First-principles data

the aqueous cleavage of the Si-Br bond of Si(SiH3)3-Br (a cluster model of silicon after a halogen's etch) by HF, 1 further explicit water, etchant at 1 mol/L, associative path by ωB97M-V/SMD//B3LYP-D4 (remark: this method missed its lab check) → electronic energy of the reactant complex relative to the isolated reactants -14.6 kJ/mol, electronic energy of TS1 (Si–F bond formation and H transfer) relative to the separated reactants -8.7 kJ/mol, ΔE_elec of the intermediate (adduct) vs. separated reactants -21.6 kJ/mol, electronic energy of the product complex relative to the isolated reactants -32.2 kJ/mol
Si-C bond breaking by HF in the water-solvated Si(OH)3-CH3 cluster model of a low-permittivity organosilicate, 3 extra explicit H2O, [etchant] = 1 M, associative pathway by ωB97M-V/SMD//B3LYP-D4 (remark: this method missed its lab check) → electronic energy of the reactant complex relative to the isolated reactants -31.0 kJ/mol, electronic energy of TS1 (Si–F bond formation and H transfer) relative to the separated reactants 13.7 kJ/mol, ΔE_elec of the intermediate (adduct) vs. separated reactants -4.2 kJ/mol, ΔEel(TS2, Si–C cleavage + 2 H transfers) vs. separated reactants 105.2 kJ/mol, electronic energy of the product complex relative to the isolated reactants -139.4 kJ/mol